Simulation summary

| crystal | system | theory | remark | result |
|---|---|---|---|---|
| gas-phase dissociative electron attachment e⁻ + InHMeCl → InHMe⁻ + Cl | - | B2GP-PLYP-D3(BJ)//ωB97X-D3(BJ) | not checked against measurements | 0 K thermochemical limit for the reaction 2.99 eV |
| clean W(110) surface | reaction Mo(NtBu)2(NMe2)2 → Mo(NtBu)(NMe2)2* + NtBu* (Mo(NtBu)2(NMe2)2 = bis(tert-butylimido)bis(dimethylamido)molybdenum) at a full inhibitor layer of (dimethylamino)trimethylsilane (bound by SiMe3(NMe2) → SiC5H14N* + ½ H2; 2.0 per nm²), 1.48 nm² surface unit cell, gas-phase pressure of 10 Pa | transition-state theory on optB88-vdW//r²SCAN+rVV10 | not checked against measurements; from a constrained structure, not a true saddle; its electronic state is in doubt; the final products' energy is unknown; the inhibitors move aside, over an unknown barrier; with estimated vibrations | log10 of the net turnover frequency in s⁻¹ at 150 °C, neglecting competing reactions -64.9; log10 of the net turnover frequency in s⁻¹ at 250 °C, neglecting competing reactions -53.7; log10 of the net turnover frequency in s⁻¹ at 350 °C, neglecting competing reactions -46.2 |
| unsupported 6-cation-layer (100) slab cleaved from ferroelectric o-HfO<sub>2</sub> (Pca21) | polar axis ∥ c, 2 O_ads (peroxide)/25 Å² on each face | r²SCAN+rVV10 | not checked against measurements; the k-mesh can miss a band edge | electron affinity from the bulk CBM, averaged over both surfaces 4.14 eV |
| reaction Zr(CH3)* → Zr* + CH3* on Si-terminated ZrSi2(021) (axes c < a < b) | - | RPBE//rev-vdW-DF2 | this method puts whole depositions too far uphill | reaction energy at infinite separation of the adsorbed species -0.23 eV |
| Pca2_1 Hf<sub>0.5</sub>Zr<sub>0.5</sub>O<sub>2</sub>:(Gd,Ti) with 12.5% Gd and 6.25% Ti on the cation sublattice and 3.12% charge-compensating V_O on the O sublattice | σ = 0, Hf<sub>13</sub>Zr<sub>13</sub>Gd<sub>4</sub>Ti<sub>2</sub>O<sub>62</sub> SQS (one configuration), homogeneous P reversal through Pbcm, O anions traversing the metal planes | r²SCAN+rVV10 | the polar phase is strongly distorted; 4f levels left out | volume per cation site at the transition state 33.94 Å³; calculated E<sub>g</sub> (at the transition state) 3.34 eV |
| peroxide center from intrinsic hole trapping in amorphous Ga<sub>2</sub>O<sub>3</sub> (q = +2) | charge +2, as a peroxide ion, with O bonded to Ga at 1.94 Å, and O bonded to Ga at 1.93 Å, Ga at 1.93 Å | DFT-r2SCAN | a learned potential made the glass | d_O–O 1.492 angstrom; highest defect-mode frequency in the harmonic, fixed-host approximation 872 cm^-1; mean q<sub>Bader</sub> of that O -0.71 e |
| GaN | nearest-neighbor V<sub>Ga</sub>–F<sub>N</sub> pair, charge +2, spin 3/2, about Cs symmetry, nucleus: N with 3 Ga at 1.93 to 1.94 Å, with the most spin, mean of 3 alike | DFT-HSE06 | a state with opposed spins is lower; the ground state is unsure | p contribution to the site's PAW-sphere spin magnetisation 0.549 electrons |
| bulk InAs (F-43m) in which 1.56% of the arsenic sites are occupied by silicon (impurity density 2.8×10²⁰ cm⁻³) | periodic dopant array, charge state q = 0, cell fixed to the undoped r2SCAN+rVV10 lattice, no SOC | LAK on r²SCAN geometries | not checked against measurements | number of valence-band holes per acceptor 1 |